First-principles data

compound	system	method	remark	Arrhenius activation energy of molecular desorption (250 °C) [eV]	log10 of the prefactor of molecular desorption in s⁻¹ (250 °C)	log10 of the rate constant of molecular desorption in s⁻¹ (150 °C)	log10 of the rate constant of molecular desorption in s⁻¹ (250 °C)	log10 of the rate constant of molecular desorption in s⁻¹ (350 °C)
amorphous TiO2 surface with an OH density of 4.1 nm⁻²	bis(ethylcyclopentadienyl)ruthenium adsorbed on a full inhibitor layer of ethanol (bound by EtOH + OH* → C2H5O* + H2O; 4.1 per nm²), 1.46 nm² cell	transition-state theory on r2SCAN+rVV10	not checked against measurements; one patch of a glass that a learned potential made; with estimated vibrations	0.64	18.2	10.6	12.1	13.1